Formula & Space group & Functional & Calculated bandgap [eV] \\
\hline
NOS2TaZr & P2_1, No. 4 & HSE06 & 2.78 \\
Ga2Se5 & I4/m, No. 87 & HSE06 & 2.37 \\